Computed values

HSE06 on r2SCAN+rVV10 geometries gives a rock-salt CaO supercell with 1 of its 16 Ca atoms replaced by Ba (stress-free) (remark: not checked against measurements) a ΔE_mix vs. 0.937 CaO + 0.063 BaO, both rock salt of 69.3 meV per formula unit.